DFT results

formula  space group  case  method  remark  result
Ni2Cu3In5  Cm  -  r2SCAN meta-GGA  -  volume 16.6 Å³ per atom
orthorhombic Al7 B1 Sb8  Imm2  -  DFT-LDA  -  hole mass (harmonic mean over directions) 0.273 m_e
MgVO3  Cmcm  (110) surface, 9.3 Å film  DFT (PBEsol)  -  calculated band gap 0.44 eV
monoclinic Mg2 Ni1 O4 Zn1  Pm  -  HISS  -  largest spin moment on one atom 1.746 μB
monoclinic Mg1 Sn5 Te6  C2/m  (010)-oriented surface, 13.2 Å film  HISS  -  ionization potential 4.94 eV
rhombohedral N8 Ta1 Y3 Zr3  R-3m  neutral zirconium-site vacancy, 30-atom cell  r2SCAN+rVV10  -  density of states within about 0.4 eV of the Fermi level 0.099 states/eV per atom
orthorhombic Cs1 Na1 O3 Ti1  Cmcm  substitutional hydrogen impurity at the oxygen site (6-fold site), 1 in 18  HSE06 hybrid DFT  -  calculated widest gap near the Fermi level 3.067 eV; calculated gap between filled and empty levels 2.307 eV; net spin moment of the cell 1 μB; largest spin moment on one atom 0.676 μB
monoclinic Pb5 S3 Se2  C2/m  substitutional nitrogen impurity at the sulfur site (site 1 of 2), 1 in 9  r2SCAN meta-GGA  doubtful: it includes the strain energy of another functional's geometry  substitution energy 3.88 eV
HfCuAl2  P4/mmm  neutral Hf vacancy, 32-atom cell  r2SCAN meta-GGA  -  mean outward shift of the defect site's first shell of neighbours -0.081 Å; largest shift of a host atom 0.124 Å
tetragonal Cs3 O4 Pt1  I4/mmm  (100)-oriented surface, 10.1 Å film  DFT (PBEsol)  -  surface energy 0.43 J/m²
orthorhombic Mg1 P2  Cmce  -  r2SCAN+SOC  -  calculated widest gap near the Fermi level 0.984 eV; calculated gap between filled and empty levels 0.984 eV
orthorhombic Mo1 N4 Zn3  Pmn21  -  r2SCAN+rVV10+SOC  -  calculated widest gap near the Fermi level 2.447 eV; calculated gap between filled and empty levels 2.447 eV
rhombohedral Ir3 Pd1 Yb2  R-3m  -  r2SCAN meta-GGA  doubtful: two programs disagree under PBEsol  volume 17.5 Å³ per atom
cubic As7 Re3  Im-3m  substitutional germanium impurity at the arsenic site (next to 1 As and 3 Re), 1 in 28  DFT-LDA  -  density of states within about 0.4 eV of the Fermi level 0.428 states/eV per atom
Y2AuCuSi2  P-6m2  (11-20) surface, 8.3 Å film  HSE12  -  calculated band gap 0.00 eV
Ge1 Mg1 Ta1  -  slab model of the (001) surface, about 14 Å thick (on the ordered crystal's own axes), with Cd for the outermost Mg  SOGGA  -  calculated band gap 0.00 eV